First-principles data

According to DFT (r2SCAN), Al2Mo3N6 in P6322 has a density of 6.67 g/cm³, an energy above competing phases of -13 meV/atom and a cohesive energy of 5.76 eV/atom.